Calculated properties

Calculations on In2VF6 in C2/m, no. 12 (FM state) with BLYP (remark: doubtful: it includes the strain energy of another functional's geometry) yield a formation enthalpy of -2.57 eV/atom.
Calculations on TaPtS3Se in P3m1 with rVV10 yield a formation enthalpy of -0.69 eV/atom.